Simulation summary

| Crystal | Symmetry | System | Method | Result |
|---|---|---|---|---|
| GaNa3I4 | I4/mmm | neutral Na vacancy defect (VNa) (site 1 of 2), 32-atom cell | HSE06 | calculated widest gap near the Fermi level 2.486 eV; calculated gap between filled and empty levels 0.000 eV |
| GaAl4P2As3 | R3m | (11-20) surface, 7.9 Å film | HSE06 | mean distance to the nearest neighbour 2.383 Å; distance between the film's outermost nuclei 6.557 Å; shortest distance between two atoms 2.317 Å |
| ordered Zr0.625Ti0.375N | Cmm2 | - | vdW-DF3-opt1 | density of states within about 0.4 eV of the Fermi level 0.388 states/eV per atom |
| AsSCl | P3m1 | - | PBEsol+D3 | volume 21.1 Å³ per atom |